First-principles data

| crystal | system | functional | remark | result |
|---|---|---|---|---|
| C40 VSi2(0001) with a flat, clean surface | primitive surface cell | r2SCAN | - | relaxation of the top interlayer spacing (negative if it contracts) 0.5 % |
| gas-phase reaction Si(NMe2)3(NEtMe) → SiH(NMe2)3 + MeN=CHMe | - | transition-state theory on CCSD(T)//PBE0-D3(BJ) | not checked against measurements | log10 of the high-pressure rate constant in s⁻¹ (200 °C) -22.1; log10 of the high-pressure rate constant in s⁻¹ (300 °C) -16.0; log10 of the high-pressure rate constant in s⁻¹ (400 °C) -11.7 |